Simulation summary

amorphous HfO2 surface with an OH density of 6.7 nm⁻², reaction Hf(NEtMe)4 → HfC12H32N4(H)* (in which the surface's O-H bond parts, with what it took from the surface in brackets; Hf(NEtMe)4 = tetrakis(ethylmethylamido)hafnium) at a full inhibitor layer of aniline (bound by aniline + OH* → C6H6N* + H2O; 4.2 per nm²), less one molecule per cell,, surface cell area 1.19 nm², p = 10 Pa by transition-state theory on HSE06-D3(BJ)//r2SCAN+rVV10 (remark: not checked against measurements; one patch of a glass that a learned potential made; with estimated vibrations) => log10 of the reverse rate constant in s⁻¹ (250 °C) 9.6